Calculated properties

wurtzite AlN with Zr on 6.25% of the cation sites and compensating vacancies on 2.08% of the cation sites, (0001) film at -1% biaxial strain, one quasi-random Al44Zr3N48 cell | r2SCAN+rVV10 | effective number of nearest neighbors of Al: 4.0 | mean interatomic distance from Al to its bonded neighbors: 1.883 Å | effective number of nearest neighbors of Zr: 3.9 | mean interatomic distance from Zr to its bonded neighbors: 2.044 Å | effective number of nearest neighbors of N: 3.9 | mean interatomic distance from N to its bonded neighbors: 1.889 Å
bare Ir(111), C atom (in CH3; bonded to 3 H, and to Ir of the surface; one of 2 alike) of reacted GaMe3 (split into CH3Ga (on Ir) and 2 × CH3 (on Ir)), coverage 0.98 per nm² | RPBE ΔSCF on r2SCAN+rVV10 geometries (remark: not checked against measurements; other products may be lower) | EB(C 1s) + Φ(adsorbate-free surface) − EB(C 1s, C bonded to 3 H and Ga in gas-phase GaMe3): -1.41 eV